First-principles data

gaseous SiHFI2⁺, doublet, cation of: fluorodiiodosilane by ωB97X-D3(BJ) -> zero-point energy 0.372 eV, lowest harmonic wavenumber 114 cm-1, highest harmonic wavenumber 2369 cm-1
am-Ga₂O₃, O atom (bonded to 3 Ga at 1.88 to 1.99 Å), pristine, quenched model 1 by LAK on r²SCAN geometries (remark: such values missed their lab check; a learned potential made the glass) -> quadrupole coupling C_Q of ¹⁷O -3.08 MHz
clean Mo(110), methoxytrimethylsilane adsorbed, surface cell area 1.12 nm² by RPBE//r²SCAN+rVV10 (remark: not checked against measurements) -> molecular adsorption energy (negative if bound) 0.41 eV
amorphous In-Zn oxide (In:Zn = 2:1), Zn atom (bonded to 5 O at 1.92 to 2.11 Å), defect-free, quenched sample 1 by r²SCAN with semicore states (remark: such values missed their lab check; a learned potential made the glass) -> quadrupole coupling C_Q of ⁶⁷Zn -5.3 MHz
the fcc Ir(111) / 12.1 N atoms per nm² / fcc Ir(111) junction, listed from the bottom up, close-packed rows parallel, the two leads aligned by DFT-r2SCAN (remark: this method missed its lab check; an idealized interface) -> work of separation (at the weakest cut) 2.15 J/m²
isolated neutral Sr–Pd atom pair, lowest state found, E(AB) − E(A) − E(B) by scalar-relativistic Hartree-Fock (remark: not checked against measurements) -> interaction energy (0.7 Å apart) 870.6 eV, interaction energy (0.8 Å apart) 530.1 eV, interaction energy (0.9 Å apart) 319.6 eV, interaction energy (1 Å apart) 194.8 eV, interaction energy (1.1 Å apart) 121.2 eV, interaction energy (1.2 Å apart) 76.74 eV
dipolar dissociation (DD) channel e⁻ + Si(GeH₃)Cl₃ → Cl⁻ + [Si(GeH₃)Cl₂]⁺ + e⁻ (gas phase) by r²SCAN-D4//ωB97X-D3(BJ) (remark: not checked against measurements) -> thermochemical threshold energy at 0 K 8.27 eV
H-covered 2×2 In₀.₅Ga₀.₅P(001) surface, reaction PH3(g) + H* → PH2* + H2(g) (exchange with a surface group; the molecule's H atom bonds to the surface group's H atom, and the rest of the molecule stays on the surface) at a surface P atom, a single H on every dimer, surface cell of 1.28 nm² by transition-state theory on rev-vdW-DF2//r²SCAN+rVV10 (remark: not checked against measurements; one random arrangement of the alloy) -> log10 of the rate of crossing the barrier in s⁻¹ (from the gas at 1 Torr, per free site, 400 °C) -6.3, log10 of the rate of crossing the barrier in s⁻¹ (from the gas at 1 Torr, per free site, 550 °C) -4.6, log10 of the rate of crossing the barrier in s⁻¹ (from the gas at 1 Torr, per free site, 700 °C) -3.5, log10 of the rate constant of crossing the barrier in s⁻¹ (from the adsorbed state, 400 °C) 0.7, log10 of the rate constant of crossing the barrier in s⁻¹ (from the adsorbed state, 550 °C) 2.7, log10 of the rate constant of crossing the barrier in s⁻¹ (from the adsorbed state, 700 °C) 4.0
TiN(111), with a full layer of NH in the places of the next N, reaction N-H* + HfCl4 → N-HfCl3* + HCl (first ligand exchange), 0.93 nm² supercell by r²SCAN+rVV10 (remark: this method missed its lab check on barriers) -> activation barrier (from the adsorbed state) 0.41 eV, transition-state energy (relative to the separated reactants) -1.14 eV, reverse barrier (from the adsorbed products) 0.50 eV, overall barrier (largest rise from any state to a later one, desorption included) 0.44 eV
gaseous TaCl4(OEt)⁺, doublet, cation of: tetrachloro(ethoxo)tantalum by ωB97X-D3(BJ) -> zero-point energy 2.074 eV
adsorbate-free In₂O₃(111) (bixbyite), reaction In* + MoF6(g) → [1 Mo in In's place, with 3 F adsorbed]* + InF3(g) at a top In atom (originally bonded to 5 O), 1.78 nm² supercell by HSE06-D3(BJ)//r²SCAN+rVV10 (remark: not checked against measurements) -> reaction energy of the conversion -1.21 eV
HCO adsorbed on CO-precovered Ru(0001) with 9.8 CO per nm², supercell area of 1.02 nm² by r²SCAN+rVV10//rev-vdW-DF2 (remark: the same calculation in rev-vdW-DF2 missed its lab check on clean surfaces) -> formation energy (against CH4(g), H2O(g) and H2(g)) 1.49 eV